Calculated properties

At the DFT (r2SCAN) level, polar orthorhombic (Pca21) Hf$_{0.25}$Zr$_{0.75}$O$_2$ with La on 12.5% of the cation sites and compensating vacancies on 3.12% of the O sites (stress-free, one quasi-random Zr21Hf7La4O62 cell, single domain, axis 1 the long one and 3 along the polarization as counted from fluorite) (remark: not checked against measurements; the polar phase is strongly distorted) shows a piezoelectric modulus d$_{33}$ of -0.6 pm/V, a piezoelectric modulus d$_{31}$ of -1.4 pm/V, a piezoelectric modulus d$_{32}$ of -1.6 pm/V, a piezoelectric modulus d$_{15}$ of 0.1 pm/V, a piezoelectric modulus d$_{24}$ of 9.6 pm/V and an effective piezoelectric coefficient d33,f of a clamped film along c of -1.56 pm/V.
According to DFT (LDA), polar orthorhombic (Pca21) HfO2 with Al on 12.5% of the cation sites and Mo on 6.25% of the cation sites (stress-free, one quasi-random Hf26Al4Mo2O64 cell, single domain, axis 1 the long one and 3 along the polarization as counted from fluorite) (remark: not checked against measurements; uncertain, as one strain is very soft) has a piezoelectric modulus d$_{33}$ of -3.4 pm/V, a piezoelectric modulus d$_{31}$ of -8.1 pm/V, a piezoelectric modulus d$_{32}$ of -2.7 pm/V, a piezoelectric modulus d$_{15}$ of -8.0 pm/V and a piezoelectric modulus d$_{24}$ of 8.3 pm/V.